We ran GW (G0W0@PBEsol) on Sc₃LaO₆ (R3, #146) (on the lattice of Sc3InO6) and found that its calculated energy band gap is 6.47 eV.
When Fe2GeSi (P-6m2) (+2% biaxial strain in the (0001) plane) is calculated with DFT (PBE), the calculated energy band gap is 0.00 eV.
We ran RPBE on ordered W₀.₅Mo₀.₅Co₃ (P-6m2, #187) (+1% biaxial strain in the (0001) plane, other dimensions held) and found that its calculated energy band gap is 0.00 eV.
When Sn₃SiGe₂ (Imm2, #44) (-2% biaxial strain in the (001) plane) is calculated with DFT (LDA), the calculated energy band gap is 0.00 eV.
When BiGaSe₂Te (P3m1, #156) is calculated with rev-vdW-DF2, the calculated energy band gap is 0.00 eV.
We ran MS2 on TiSiO₄ (Cmmm, #65) (+0.5% biaxial strain in the (010) plane) and found that its calculated energy band gap is 1.46 eV.
We ran DFT (PBEsol) on KYAg8 (C2/m) and found that its calculated energy band gap is 0.00 eV.
When Mo₂GaC MAX phase (-1.2% biaxial strain in the (0001) plane) is calculated with DFT (LDA), the calculated energy band gap is 0.00 eV. As measured, unstrained Mo2GaC (MAX phase, P63/mmc) has a band gap of 0 eV (a metal, no gap).
We ran hybrid DFT (HSE06) on YAl2N3 (P-3m1) and found that its calculated energy band gap is 1.70 eV.
We ran HSE06@PBE on ordered GaTe₀.₂₅Se₀.₂₅S₀.₅ (P3m1, #156) and found that its calculated energy band gap is 0.94 eV.
We ran HSE06@PBE on ordered In₀.₇₅Ga₀.₂₅Se₀.₇₅S₀.₂₅ (P3m1, #156) (+2.25% biaxial strain in the (0001) plane, other dimensions held) and found that its calculated energy band gap is 0.73 eV.
We ran DFT (PBE) on Au₄C₂Ge (R3m, #160) and found that its calculated energy band gap is 0.00 eV.